## Al2O3(0001) (α phase, clean surface), ordered monolayer of the carboxylic acid C12H24O2 (R-COOH → RCOO* + H*, R = undecyl, H* on a surface anion), molecules packed at 2.56 per nm², 1 to a cell
optB88-vdW on rev-vdW-DF2 geometries results
remark: this kind of calculation missed its lab check; such changes were mostly too negative
work function shift ΔΦ on coating (vacuum-level step, excluding band bending): -0.44 eV

## pristine W(110), ordered monolayer of the amine C12H27N (R-NH2 → RNH2*, R = dodecyl), molecules packed at 3.54 per nm², 1 to a cell
rev-vdW-DF2 results
remark: this kind of calculation missed its lab check; such changes were mostly too negative
coating-induced work function change: -2.61 eV

## anatase-type TiO2 with a clean exposed (101) plane, ordered monolayer of the thiol C18H38S (R-SH → RS* + H*, R = octadecyl, H* on a surface anion), molecules packed at 2.58 per nm², 1 to a cell
r²SCAN+rVV10 on rev-vdW-DF2 geometries results
remark: this kind of calculation missed its lab check; such changes were mostly too negative; protons moved, so the layer isn't quite the equation's product
work function shift ΔΦ on coating (vacuum-level step, excluding band bending): -1.32 eV

## pristine Cu(111), ordered monolayer of the carboxylic acid C13H23F3O2 (R-COOH → RCOO* + ½ H2, R = 12,12,12-trifluorododecyl), molecules packed at 3.04 per nm², 1 to a cell
optB88-vdW on rev-vdW-DF2 geometries results
remark: this kind of calculation missed its lab check; such changes were mostly too negative; noisy by about 0.05 eV
coating-induced work function change: -0.19 eV

## pristine Mo(110), ordered monolayer of the alcohol C12H26O (R-OH → RO* + ½ H2, R = dodecyl), molecules packed at 4.77 per nm², 1 to a cell
rev-vdW-DF2 results
remark: this kind of calculation missed its lab check; such changes were mostly too negative
coating-induced work function change: -2.14 eV

## bare TiN(100), ordered monolayer of the thiol C8H18S (R-SH → RS* + ½ H2, R = octyl), 4.48 molecules per nm², 2 per cell
rev-vdW-DF2 results
remark: this kind of calculation missed its lab check; such changes were mostly too negative
coating-induced work function change: 0.87 eV

## bare Cu2O(111) surface, ordered monolayer of the thiol C4H10S (R-SH → RS* + H*, R = butyl, H* on a surface anion), molecules packed at 3.23 per nm², 1 to a cell
rev-vdW-DF2 results
remark: this kind of calculation missed its lab check; such changes were mostly too negative; a non-stoichiometric surface may be more stable; includes a rearrangement of the surface
work function shift ΔΦ on coating (vacuum-level step, excluding band bending): -1.35 eV

## bare Ru(0001), ordered monolayer of the carboxylic acid C13H26O2 (R-COOH → RCOO* + ½ H2, R = dodecyl), 3.97 molecules per nm², 1 per cell
rev-vdW-DF2 results
remark: this kind of calculation missed its lab check; such changes were mostly too negative
coating-induced work function change: -1.70 eV

## bare m-ZrO2(-111) surface, ordered monolayer of the sulfonic acid C8H18O3S (R-SO3H → RSO3* + H*, R = octyl, H* on a surface anion), molecules packed at 4.51 per nm², 2 to a cell
optB88-vdW on rev-vdW-DF2 geometries results
remark: this kind of calculation missed its lab check; such changes were mostly too negative
work function shift ΔΦ on coating (vacuum-level step, excluding band bending): -0.47 eV

## α-cristobalite SiO2(101) with 4.9 single silanols per nm², ordered monolayer of the silanetriol C12H25F3O3Si (O-H* + R-Si(OH)3 → O-Si(OH)2R* + H2O, R = 12,12,12-trifluorododecyl), 4.9 molecules per nm², 2 per cell
r²SCAN+rVV10 on rev-vdW-DF2 geometries results
remark: this kind of calculation missed its lab check; such changes were mostly too negative; the silanes aren't cross-linked
work function shift ΔΦ on coating (vacuum-level step, excluding band bending): 2.13 eV

## Si(111), with one H on each top Si atom, ordered monolayer of the alkene C12H7F17 (Si-H* + R-CH=CH2 → Si-CH2CH2R*, R = 1H,1H,2H,2H-perfluorodecyl), 2.23 molecules per nm², 2 per cell
optB88-vdW on rev-vdW-DF2 geometries results
remark: this kind of calculation missed its lab check; such changes were mostly too negative
work function shift ΔΦ on coating (vacuum-level step, excluding band bending): -0.12 eV

## bare AlN(10-10) surface, ordered monolayer of the thiol C12H26S (R-SH → RS* + H*, R = dodecyl, H* on a surface anion), molecules packed at 4.32 per nm², 2 to a cell
BEEF-vdW on rev-vdW-DF2 geometries results
remark: this kind of calculation missed its lab check; such changes were mostly too negative
work function shift ΔΦ on coating (vacuum-level step, excluding band bending): -0.30 eV